First-principles data

Formula  System  Functional  Remark  Result
(Zn, La) co-substituted perovskite CaTiO₃ (1 Zn on Ti sites and 2 La on Ca sites per 8 formula units)  lowest arrangement found, stress-free, space group P1, pseudocubic axes a ≤ b ≤ c  GGA-PBEsol  not checked against measurements; the perovskite cell's tilts and polarity may come from its cation order; includes local shifts around the defects  average polar displacement of Ti along a 0.001 Å; mean Ti polar displacement along the b axis 0.009 Å; average Ti polar off-centering along c 0.066 Å
neodymium-doped TiO₂ anatase with interstitial hydrogen (1 Nd in place of Ti and 1 H_int in 16 formula units)  lowest arrangement found, stress-free, space group Pm, the ideal anatase cell's axes a ≤ b  r2SCAN+rVV10  not checked against measurements; includes local shifts around the defects  average polar displacement of Ti along a 0.003 Å; mean Ti polar displacement along the b axis 0.000 Å; average Ti polar off-centering along c 0.012 Å; P_ion (formal charges) 3.2 μC/cm2